DFT results

beta-SiC, (Al_Si + Al_Si) complex, 3C polytype, charge -1, spin 1/2, about C2v symmetry, nucleus: Si with 4 C at 1.85 to 1.89 Å, 3.57 Å from the atom with the most spin, mean of 4 alike / PBEsol on HSE06 geometries / Voronoi spin population of the atom 0.001 electrons
monoclinic HfO₂ in P2₁/c, (Al_Hf + Cuᵢ) complex, charge +3, spin 1/2, about C1 symmetry, nucleus: Cu with 5 O at 1.80 to 2.36 Å, 1 Al at 2.53 Å and 1 Hf at 2.68 Å, part of the defect, 3.24 Å from the atom with the most spin / DD-PBE0 on HSE06 geometries / Voronoi spin population of the atom -0.001 electrons